Formula; Symmetry; Case; Method; Result
ordered ZrSi0.5Ge0.5; Pmn21; -; GGA-PBEsol; density of states within about 0.2 eV of the Fermi level 0.245 states/eV per atom
SnSi5C4Ge2; P3m1; As substituting for C (site 4 of 4), 1 in 12; GGA-PBE; "lattice constant a 3.470 Å; lattice constant c 17.49 Å; mean distance from the doped site to its 4 nearest neighbours 2.395 Å; change in volume per atom 4.617 %"
ZrNi4Zn; F-43m; neutral zirconium-on-zinc antisite defect, 24-atom supercell, elemental reference states; PET-MAD-S 1.6 (machine-learned potential); formation energy -0.10 eV
FeNi2(110); Pmmm; t_film = 4.0 Å; GGA-PBEsol; "mean distance to the nearest neighbour 2.384 Å; distance between the film's outermost nuclei 1.968 Å; shortest distance between two atoms 2.373 Å"